{"formula": "AgCNO", "sg": "P21/m, No. 11", "case": "ultrathin sheet, 1 layer thick", "xc": "r2SCAN+D3(BJ)", "electron effective mass [m_e]": 0.61}
{"formula": "ordered Mg0.4Zn0.6S0.2Se0.8", "sg": "Cm, No. 8", "xc": "r2SCAN+SOC", "electron effective mass [m_e]": 0.17}